DFT results

crystal & symmetry & case & functional & remark & result \\
\hline
gas-phase dissociative electron attachment e⁻ + SnMeBr2 → SnBr2 + CH3⁻ & - & - & ωB97M-V//ωB97X-D3(BJ) & not checked against measurements & thermochemical threshold at 0 K 0.98 eV \\
F on O's site in amorphous In2O3 & - & at an O site originally bonded to In at 2.13 Å, In at 2.14 Å, In at 2.31 Å, In at 2.34 Å, Fermi level at the conduction band minimum, against ½F2 and ½O2 & HISS & a learned potential made the glass; not checked against measurements; one site in one model; the ion has left its site, so it's more like an interstitial near a neutral vacancy & energy of formation for charge state -1 -0.36 eV \\
one Ru atom on a perfect GaS monolayer without a substrate & - & at its deepest site & r2SCAN+rVV10 & - & distance from the sheet's mid-plane 0.00 Å; Q$_{B}$(Ru) -0.54 e; local magnetic moment on the Ru atom from Hirshfeld partitioning 0.00 μ_B; M$_{tot}$ 0 μ_B; shortest Ru-Ga distance 2.46 Å; shortest Ru-S distance 2.53 Å \\
gas-phase reaction Al(CH$_{3}$)$_{2}$Cl + CH$_{3}$OH → Al(CH$_{3}$O)(CH$_{3}$)Cl + CH$_{4}$ & - & - & transition-state theory with Eckart tunneling on ωB97M-V//ωB97X-D3(BJ) & this method missed its lab check on rates; overstated, as the saddle lies below the reactants & high-pressure-limit log₁₀(reaction efficiency per collision) at 100 °C -2.6; high-pressure-limit log₁₀(reaction efficiency per collision) at 200 °C -3.2; high-pressure-limit log₁₀(reaction efficiency per collision) at 300 °C -3.5; high-pressure-limit log₁₀(reaction efficiency per collision) at 400 °C -3.7 \\
step in which adsorbed MoCl$_{5}$ and adsorbed Al react to give adsorbed MoCl$_{4}$ and adsorbed AlCl on Mo(321) & - & - & optB88-vdW//rev-vdW-DF2 & the same calculation in rev-vdW-DF2 missed its lab check; the barrier may be far too high, as the path may not begin at the reactant's lowest pose & activation barrier from reactants adsorbed at infinite separation 0.77 eV \\
BN & F$\bar{4}$3m, cubic & slip by 1/6[11$\bar{2}$] on the (111) plane, in the glide set & r2SCAN & not checked against measurements & unstable SFE with out-of-plane relaxation only 3567 mJ/m²; position of the unstable stacking fault as a fraction of the slip vector (normal relaxation only) 0.5; τ$_{max}$ (relaxed only along the normal) 78.72 GPa; GSFE at full slip (normal relaxation only) 208 mJ/m² \\
the reaction Ru(dmbd)(CO)3* + O* → Ru(CO)3* + CH3C(CH2)C(CH2)(CH3)O* on Ru(0001) precovered with 7.5 O per nm² & - & 1.59 nm² cell, dmbd: 2,3-dimethylbutadiene & harmonic transition-state theory on rev-vdW-DF2 & this method missed its lab check on clean surfaces' barriers; an adsorbed state may be short-lived; the barrier may be too high, as the path starts above the reactants' lowest state; only an estimate, as no saddle converged; may be too fast, as any rise to the separated fragments isn't counted & log10 of the forward rate constant in s⁻¹ at 200 °C, per site at unit coverages -15.8; log10 of the forward rate constant in s⁻¹ at 300 °C, per site at unit coverages -10.7; log10 of the forward rate constant in s⁻¹ at 400 °C, per site at unit coverages -7.1 \\
InGaZnO4 & P2/m & Li on Zn's site next to Si on Ga's site, Ga and Zn ordered in rows, charge +1, spin 1/2, about C1 symmetry & r2SCAN on HSE06 geometries & - & integrated spin density summed over all Ga sites -0.02 electrons; integrated spin density summed over all In sites 0.00 electrons; integrated spin density summed over all Li sites -0.01 electrons; integrated spin density summed over all O sites 1.01 electrons; integrated spin density summed over all Si sites 0.00 electrons; integrated spin density summed over all Zn sites 0.01 electrons \\